Calculated properties

InGa3P4 (space group P-4m2), neutral Ga-on-In antisite, 32-atom cell, from the pure elements by HSE06 hybrid DFT => formation enthalpy -0.4 eV
Ca₅Mg (space group P-62m), neutral Mg self-interstitial (Mgᵢ), 36-atom cell, Ca-rich by DFT (PBEsol) => formation enthalpy 1.0 eV
SrCa5Ag6 (space group P2/m), neutral Sr-on-Ca antisite (site 3 of 3), 24-atom cell, from the pure elements by DFT (PBEsol) => formation enthalpy 0.2 eV
Ba₂YB₂O₆Cl (space group P2₁/m), neutral Ba vacancy (VBa) (15-fold site), 48-atom cell, from the pure elements by r2SCAN+D3(BJ)-ATM => formation enthalpy 10.3 eV
Ti₂CuAl (space group Pmmm), neutral Cu vacancy (VCu), 32-atom cell, from the pure elements by SevenNet-l3i5 (machine-learned potential) => formation enthalpy 1.5 eV
CaIrGa₃ (space group I4mm), neutral Ca on the Ga site (CaGa) (8-fold site), 25-atom cell, from the pure elements by PET-OMAD-S (machine-learned potential) => formation enthalpy 0.7 eV
Ni₄CuIn (space group F-43m), neutral In vacancy (VIn), 24-atom cell, from the pure elements by DFT (PBEsol) (remark: not the ground state; doubtful) => formation enthalpy 3.0 eV
ZnSn₄ (space group C2/c), neutral Sn vacancy (VSn), 30-atom cell, Sn-rich by PET-OMAD-S (machine-learned potential) => formation enthalpy 0.5 eV